Ge (P43212), W substituting for Ge (site 1 of 2), 1 in 48 / WC (remark: doubtful: the moment doesn't fit the electron count, so bands are partly filled on this k-mesh) / calculated E<sub>LUMO</sub> − E<sub>HOMO</sub>: 0.000 eV
Ti<sub>4</sub>SnTe<sub>8</sub> (No. 166), selenium substitutional on tellurium (SeTe) (4-fold site), site fraction 1/16 / vdW-DF3-opt2 / calculated E<sub>LUMO</sub> − E<sub>HOMO</sub>: 0.000 eV
Mg3CdSe4 (P-43m), Sb substituting for Se, 1 in 16 / DD-r2SCANH / calculated E<sub>LUMO</sub> − E<sub>HOMO</sub>: 1.579 eV / M<sub>tot</sub> per cell: 1 μ_B / max. atomic spin moment m<sub>s</sub>: 0.427 μ_B
ordered Hg<sub>0.6</sub>Zn<sub>0.4</sub>Se<sub>0.4</sub>Te<sub>0.6</sub> (No. 8) / DFT (LDA) / calculated E<sub>LUMO</sub> − E<sub>HOMO</sub>: 0.000 eV